crystal  space group  case  method  remark  energy of defect formation with the Fermi level at the gap centre [eV]
stannite-type Cu2HgSnTe4  -  Mg substituting for Cu, in the growth limit that most favours this defect  r²SCAN+rVV10 with HSE06 band edges  further charges may be stable  0.40
BeSnP2  I-42d  Sn on P's site, in the growth that favours it most  r²SCAN with HSE06 band edges  -  1.73
SrMoN3  P1  O on N's site, site 1a at 0.06 0.11 0.42, in equilibrium with the phases into which the crystal would decompose  r²SCAN with HSE06 band edges  further charges may be stable  -0.30
Mg2CdZn2Te5  I-4m2  Li on Zn's site, in the growth that favours it most  r²SCAN+rVV10 with HSE06 band edges  -  -0.03
Ag2Ga2TeSe3  C2  N substituting for Se, 2b position, fractional coordinates 0, 0.26, 0.5, optimal growth conditions for forming the defect  r²SCAN+rVV10 with HSE06 band edges  -  2.31
Hf2N2S  Immm  N on S's site, in the growth that favours it most  r²SCAN with HSE06 band edges  -  1.95
Y6WO12  R-3  native Y interstitial, in the growth limit that most favours this defect  r²SCAN with HSE06 band edges  further charges may be stable  1.61
Ca5Sn2As6  Pbam  Ca vacancy, 4g site at (0.13, 0.57, 0), under growth conditions most favorable to the defect  r²SCAN+rVV10 with HSE06 band edges  -  0.98
AgInP2Se6  P-31c  H interstitial, in the growth limit that most favours this defect  r²SCAN+rVV10 with HSE06 band edges  -  1.40
chalcopyrite-ordered Ga2SbAs  -  C substituting for Sb, in the growth limit that most favours this defect  r²SCAN+rVV10 with HSE06 band edges  -  1.89
Cd2B2O5  P-1  interstitial H, in the growth that favours it most  r²SCAN with HSE06 band edges  -  0.36
SrLaAsSe  R3m  Zr substituting for La, in the growth limit that most favours this defect  r²SCAN+rVV10 with HSE06 band edges  -  0.47
scandium tellurate  P42/mnm  C substituting for O, defect at 4f (0.29, 0.29, 0), synthesis conditions under which it forms most readily  r²SCAN with HSE06 band edges  further charges may be stable  5.99
Cu6As4S9  P1  S vacancy, at (0.25, 0.49, 1.01) on Wyckoff site 1a, growth optimized to form this defect  r²SCAN with HSE06 band edges  further charges may be stable  1.13
SiSeS  Cmmm  Al substituting for Si, in the growth limit that most favours this defect  r²SCAN+rVV10 with HSE06 band edges  further charges may be stable  0.30
reidite (zirconium silicate)  I41/a  Si vacancy, in the growth limit that most favours this defect  r²SCAN with HSE06 band edges  further charges may be stable  3.60
zinc bromide  I41/acd  Li interstitial, in the growth limit that most favours this defect  r²SCAN+rVV10 with HSE06 band edges  further charges may be stable  0.10
CdSbS2Cl  Pnma  Cl vacancy, in the growth limit that most favours this defect  r²SCAN with HSE06 band edges  further charges may be stable  0.55
rhombohedral BiI3  R-3  Se on I's site, in equilibrium with the phases into which the crystal would decompose  r²SCAN+rVV10 with HSE06 band edges  -  0.70
Ba2AgSi3  Fddd  As substituting for Si, at (0.12, 0.47, 0.12), Wyckoff 16f, defect E_form minimized over allowed chemical potentials  r²SCAN with HSE06 band edges  -  0.40
Sb2Te2S  R-3m  Te vacancy, in the growth limit that most favours this defect  r²SCAN+rVV10 with HSE06 band edges  further charges may be stable  1.24
h-yttrium indium oxide  -  O vacancy, Wyckoff position 6c at (0.31, 0, 0.1), growth conditions giving the defect its lowest formation energy  r²SCAN with HSE06 band edges  further charges may be stable  -0.35
SbAsSe3  Pnma  Sm substituting for Sb, in the growth limit that most favours this defect  r²SCAN+rVV10 with HSE06 band edges  further charges may be stable  0.72
Ca3HfZr2N6  C2/m  Al on Zr's site, in the growth that favours it most  r²SCAN with HSE06 band edges  -  2.32